crystal  system  theory  remark  infrared intensity (per cell, field normal to the surface) [km/mol]
Si(001)-(2×1) surface terminated with hydrogen except at the reaction site  band of the rock of BH2 bonded to Ge and Si (one mode per cell) at the reacting site after the step BH3(g) → BH2* + H* (at the two atoms of one dimer (bare Si and bare Ge)), 2.4 nm² supercell  rev-vdW-DF2  not checked against measurements; the product may have lower forms  0.0
hydroxylated (101) face of α-cristobalite SiO₂ with 4.9 OH nm⁻² present as single silanols  band of the antisymmetric deformation of CH3 bonded to Ga (4 modes per cell) at the reacting site after the step O-H* + GaMe3 → O-GaMe2* + CH4, 1.6 nm² supercell  rev-vdW-DF2  not checked against measurements; the product may have lower forms  4.0